Compound; Symmetry; Case; Functional; Remark; Result
AlGa₅Sb₄As₂; No. 8; -; DFT (r2SCAN); -; ΔH_f -0.29 eV per atom
Hf4NbCrN6; Amm2; -; DFT-PBEsol; without LO-TO splitting; top zone-centre optical mode 689 1/cm
ordered GaTe₀.₅Se₀.₅; No. 186; +1.6% biaxial strain in the (0001) plane; r²SCAN+D3(BJ); -; ε_zz (z normal to the (0001) plane) -0.951 %
NaF5; I41/amd; -; PET-MAD-S 1.6 (machine-learned potential); without LO-TO splitting; top zone-centre optical mode 617 1/cm
ZrSn₂S₆; -; two-dimensional crystal; HSEsol; -; electron affinity (EA) 5.55 eV
HCl₃; No. 11; -; rev-vdW-DF2; -; "lattice parameter a 4.930 angstrom; length of lattice vector c 10.14 angstrom; ρ 1.914 g/cm^3; mean nearest-neighbor separation 1.657 angstrom; β angle of the conventional unit cell 103.0 degrees"
Ni₅Co₄Cu₃; No. 25; -; AM05; -; magnetization M 0.79 Bohr magnetons per atom
In3Al2PSb4; Cm; -; DFT-PBEsol; without LO-TO splitting; top zone-centre optical mode 388 1/cm
NiPdGe₂; No. 11; at 6 GPa; PET-OMAD-S (machine-learned potential); -; cell volume per atom 14.0 Å³ per atom
Ga₂Al₆P₆BiSb; No. 8; at 1.5 GPa; DFT-PBEsol; -; cell volume per atom 22.1 Å³ per atom
Sn₂PbCaO₆; No. 25; -; DFT (r2SCAN); doubtful; directionally averaged hole effective mass (harmonic mean) 1.927 m0
C16H11BrO; P21/c; at 1.5 GPa; HSE06+D3; -; "lattice parameter a 8.862 angstrom; unit-cell parameter b 7.863 angstrom; length of lattice vector c 17.05 angstrom; ρ 1.791 g/cm^3; mean nearest-neighbor separation 1.175 angstrom; minimum first-shell coordination distance d_min of Br 1.919 angstrom"